Simulation summary

RuCo₂Ag in P3m1, no. 156 by PBEsol+SOC => density of states within about 0.2 eV of the Fermi level 0.983 states/eV per atom, largest spin moment on one atom 1.711 μB, largest orbital moment on one atom, in size 0.104 μB
InAu2Sb in R-3m, +2.4% uniaxial strain along [1-100] by DFT-HSE06 => density of states within about 0.2 eV of the Fermi level 0.385 states/eV per atom, mean Fermi velocity 12.11 10⁵ m/s, uniaxial stress, positive in tension -0.209 GPa
V3Au2 in I4/mmm by vdW-DF3-opt1 => density of states within about 0.2 eV of the Fermi level 0.753 states/eV per atom
Ag₂PS₃ in Imm2, no. 44 by DFT-PBEsol => density of states within about 0.2 eV of the Fermi level 0.241 states/eV per atom, shear modulus (Hill average) 16.98 GPa, Young's modulus (Hill average) 46.80 GPa, Poisson's ratio (Hill average) 0.378, longitudinal speed of sound in a polycrystal 4.330 km/s, transverse speed of sound in a polycrystal 1.918 km/s
YGe₂ in P6/mmm, no. 191 by DFT-r2SCAN => density of states within about 0.2 eV of the Fermi level 0.450 states/eV per atom, mean Fermi velocity 7.235 10⁵ m/s
Ni₅Al₃ in Cmmm, no. 65, +1% equibiaxial strain in (100) by DFT (LDA) => density of states within about 0.2 eV of the Fermi level 0.492 states/eV per atom, energy relative to the unstrained cell 1.357 meV/atom, mean in-plane stress, positive in tension 1.528 GPa
CoAl₄ in I4/mmm, no. 139, +2.25% shear, axes [110] and [001] by DFT (LDA) => density of states within about 0.2 eV of the Fermi level 0.428 states/eV per atom
MoSe2 in Pnnm by DFT-r2SCAN => density of states within about 0.2 eV of the Fermi level 0.436 states/eV per atom, Drude plasma energy (mean over directions) 2.411 eV, resistivity times mean free path, ρλ (mean over directions) 31.30 10⁻¹⁶ Ω m²
Mo₂Ru in I4/mmm, no. 139, in the Ta₂Ru lattice by DFT (LDA) => density of states within about 0.2 eV of the Fermi level 1.320 states/eV per atom, mean Fermi velocity 3.928 10⁵ m/s
InZrCu₄ in F4̄3m, no. 216 by PBEsol+SOC => density of states within about 0.2 eV of the Fermi level 0.651 states/eV per atom
Sr₂Rh in Fm3̄m, no. 225 by DFT (LDA) => density of states within about 0.2 eV of the Fermi level 0.939 states/eV per atom, mean Fermi velocity 3.333 10⁵ m/s
Ag₄NiAu in P4/mmm, no. 123, in the Rh₄NiAu lattice by HISS => density of states within about 0.2 eV of the Fermi level 0.226 states/eV per atom